Calculated properties

[r2SCAN] Si substituting for Mo at the coincidence interface of tetragonal MoSi2(110) with Ti-terminated TiN(111), one antisite atom per 0.71 nm², matched at 4:9 surface cells, rotated by 0.1°, TiN strained by 0.9% and 0.6% (remark: not checked against measurements; an idealized interface, with no sites tried inside the TiN; the conductor would break within itself first): free-surface segregation energy from a substitutional site in bulk MoSi2 (negative if bound) (antisite atom on the TiN fracture surface) = -4.67 eV
[r2SCAN] Si-site As at the commensurate MoSi2(110)/TaN(0001) heterointerface, with tetragonal MoSi2 and Ta-terminated TaN of WC type, solute coverage 1 atom per 0.71 nm², 4:9 coincidence cell, 0.1° rotation, TaN strained 2.8% and 2.5% (remark: not checked against measurements; an idealized interface, with no sites tried inside the TaN; the host has moments that may be an artifact; the conductor would break within itself first): surface segregation energy of a substitutional solute from bulk MoSi2 onto the MoSi2 fracture surface (< 0 when bound) = -1.02 eV